With hybrid DFT (HSE06), we obtain for a Ti atom occupying a Mg lattice site in chalcopyrite magnesium germanium arsenide (sublattice concentration 1/8) a length of lattice vector a of 5.968 angstrom, a cell parameter along the c axis of 11.11 angstrom, an average of the 4 shortest interatomic distances from the doping site of 2.597 angstrom and an atomic volume change ΔΩ/Ω0 of 0.068 %.
With DFT (r2SCAN), we obtain for Ag substituting for Ca (4-fold site) in Ca3SnF2 [Cmcm] (1 in 12) an energy of substitution of 2.95 eV.
With BEEF-vdW, we obtain for copper germanium telluride [No. 8] a V/N of 28.5 Å³ per atom.
Calculations on Zr₃HfLi₂N₆ [No. 8] with DFT (r2SCAN) yield a V/N of 11.8 Å³ per atom.
Calculations on a neutral Hf-site vacancy in Zr₂HfO [No. 52] (supercell size: 32 atoms, reference: pure elements) with r²SCAN+D3(BJ) yield a defect formation energy of 3.16 eV.
With HSE06+D3(BJ), we obtain for TaHfSSe₃ [No. 6] (remark: doubtful: it includes the strain energy of another functional's geometry) a heat of formation of -1.25 eV atom⁻¹.
Calculations on Co₂NbMg [No. 123] with DFT (PBEsol) yield an elastic modulus C12 of 139.6 GPa, an elastic modulus C13 of 79.10 GPa, an elastic modulus C33 of 142.0 GPa, an elastic modulus C44 of 62.62 GPa, a maximum local spin moment of 0.337 μ_B and a polycrystalline Poisson's ratio ν (Hill average) of 0.295.
Calculations on AlCoIrMn [No. 216] with PBEsol+DMFT yield a largest long-lived d-shell local moment in the paramagnetic state of 3.440 μ_B and a largest unscreened (instantaneous) d-shell local moment of 3.629 μ_B.
Experimentally, Bi2O2Se (I4/mmm) has an ionisation energy of 5.1 eV (n-type, valence band level). With DFT (r2SCAN), we obtain for the (100) surface of Bi2O2Se [C2/c] (4.1 Å film) an IP of 4.76 eV.
With DFT (r2SCAN), we obtain for a neutral Sb-on-In antisite defect (site 3 of 3) in AlGaIn₂Sb₄ [No. 115] (supercell size: 32 atoms) a mean outward relaxation of the nearest neighbours around the defect of 0.143 angstrom and a max. displacement of host atoms of 0.149 angstrom.
Calculations on hexagonal close-packed aluminum with DFT (PBEsol) yield an average DOS within approximately ±0.2 eV of the Fermi level of 0.411 states/eV per atom and a ⟨vF⟩ of 15.07 10⁵ m/s.
Calculations on a Ga atom occupying a Pb lattice site in Pb₃Th₅ [No. 193] (sublattice concentration 1/12) with SevenNet-0 (machine-learned potential) yield an energy of substitution of -0.13 eV.
Calculations on a neutral Zn-on-Y antisite defect in Ga₂ZnY [No. 123] (supercell size: 32 atoms, reference: pure elements) with DFT (LDA) (remark: doubtful: it includes the strain energy of another functional's geometry) yield a defect formation energy of 3.57 eV.
With DFT (r2SCAN), we obtain for a (101̄0) slab of GaInPt₄Y₂ [No. 164] (t_film = 7.7 Å) an E_vac − EF of 3.83 eV.
Calculations on HfBi₂SrS₅O [No. 1] with MACE-MPA-0 (machine-learned potential) yield a heat of formation of -1.29 eV atom⁻¹.
Calculations on a Cr atom occupying a vanadium lattice site in CsCl-type RuV (with 6.25% chromium) with DFT (PBEsol) yield a length of lattice vector a of 2.971 angstrom, an average of the 8 shortest interatomic distances from the doping site of 2.632 angstrom and an atomic volume change ΔΩ/Ω0 of 0.062 %.